InN in F-43m by r2SCAN+rVV10 → shear modulus 54 GPa, Young's modulus 143 GPa
HfCu2Si2 in P4/nmm by r²SCAN → shear modulus 88 GPa, Young's modulus 218 GPa
Rb2CuTaTe4 in Fddd by r2SCAN+rVV10 → shear modulus 6 GPa, Young's modulus 16 GPa
TbMg$_2$ Laves phase by r²SCAN → shear modulus 25 GPa, Young's modulus 63 GPa
YFeGe$_2$ in No. 11 by r²SCAN → shear modulus 41 GPa, Young's modulus 107 GPa
CsTb$_3$Cu$_8$Ge$_8$ in No. 123 by r²SCAN → shear modulus 34 GPa, Young's modulus 87 GPa
Nb$_5$Ru$_3$ in No. 229 by r²SCAN → shear modulus 81 GPa, Young's modulus 217 GPa
ordered Cd$_{0.0625}$Zn$_{0.9375}$ in No. 187 by r2SCAN+rVV10 → shear modulus 39 GPa, Young's modulus 100 GPa